* Sn$_{2}$CuPdLa (space group P4/nmm, No. 129): r²SCAN+rVV10 enthalpy of formation -0.7 eV atom⁻¹
* tetragonal WO$_{3}$ (space group P4/nmm, No. 129): HSE enthalpy of formation -2.1 eV atom⁻¹; vs experiment: WO3 (monoclinic, P21/c): formation enthalpy = -842.7 kJ/mol (298 K)
* PtAg5 (space group P4/mmm): HSE (remark: doubtful: it includes the strain energy of another functional's geometry) enthalpy of formation 0.0 eV atom⁻¹
* Al$_{2}$CrMnB$_{2}$ (space group C2/m, No. 12): TM (remark: doubtful: it includes the strain energy of another functional's geometry) enthalpy of formation -0.4 eV atom⁻¹
* Co$_{2}$FeCr (space group I$\bar{4}$m2, No. 119): MACE-MPA-0 (machine-learned potential) enthalpy of formation 0.1 eV atom⁻¹
* In$_{3}$Ru (space group P4$_{2}$/mnm, No. 136): r²SCAN enthalpy of formation -0.2 eV atom⁻¹
* IrNbB$_{3}$ (space group Cmcm, No. 63): mBEEF (remark: doubtful: it includes the strain energy of another functional's geometry) enthalpy of formation -0.4 eV atom⁻¹
* Cd6MgZnS8 (space group Pm): PET-OMat-S (machine-learned potential) enthalpy of formation -0.8 eV atom⁻¹
* Al$_{2}$RuNb (space group P4/mmm, No. 123): LAK enthalpy of formation -0.6 eV atom⁻¹
* RbKTlFeO4 (space group I-4): N12 (remark: not the ground state) enthalpy of formation -1.1 eV atom⁻¹
* TiAlBr2Cl4 (space group P-1): HSE (remark: doubtful: it includes the strain energy of another functional's geometry) enthalpy of formation -1.5 eV atom⁻¹
* Ru6Ge2Si (space group P-62m): PET-OMat-S (machine-learned potential) enthalpy of formation -0.1 eV atom⁻¹
* TaHf$_{2}$S$_{3}$Se$_{3}$ (space group R3, No. 146), two-dimensional crystal, 1 layer: r²SCAN+rVV10 (remark: doubtful: it includes the strain energy of another functional's geometry) enthalpy of formation -1.4 eV atom⁻¹
* Al$_{3}$ZnSc$_{2}$ (space group Pmm2, No. 25): r²SCAN enthalpy of formation -0.5 eV atom⁻¹
* AgScSe$_{2}$ (space group P2$_{1}$2$_{1}$2$_{1}$, No. 19): GGA-PBEsol enthalpy of formation -1.1 eV atom⁻¹
* Mg$_{3}$Se$_{2}$Te (space group Cc, No. 9): HSE enthalpy of formation -1.3 eV atom⁻¹
* BiCd$_{2}$Tl$_{6}$Sb (space group Pm, No. 6): SevenNet-0 (machine-learned potential) (remark: doubtful: it relaxed to a cell whose proportions differ from the given one's by over 8%) enthalpy of formation 0.0 eV atom⁻¹
* Mo3VS2Se6 (space group Pm): r²SCAN+D3(BJ) enthalpy of formation -0.8 eV atom⁻¹
* PtTiO$_{4}$ (space group I4$_{1}$md, No. 109): r²SCAN enthalpy of formation -2.0 eV atom⁻¹
* SnLi$_{8}$GeO$_{8}$ (space group Amm2, No. 38): GGA-PBEsol enthalpy of formation -2.0 eV atom⁻¹
* TaHfTiSe$_{6}$ (space group Cm, No. 8), two-dimensional crystal, 1 layer: HSE06+D3(BJ) (remark: doubtful: it includes the strain energy of another functional's geometry) enthalpy of formation -1.0 eV atom⁻¹
* SnSb$_{3}$Te$_{6}$ (space group Cm, No. 8), two-dimensional crystal, 1 layer: r²SCAN+SOC (remark: doubtful: it includes the strain energy of another functional's geometry) enthalpy of formation -0.1 eV atom⁻¹
* HgMg$_{2}$Se$_{3}$ (space group Cc, No. 9): r²SCAN enthalpy of formation -1.1 eV atom⁻¹
* GaAl$_{3}$Mg$_{2}$Te$_{8}$ (space group C2, No. 5): HSE enthalpy of formation -0.7 eV atom⁻¹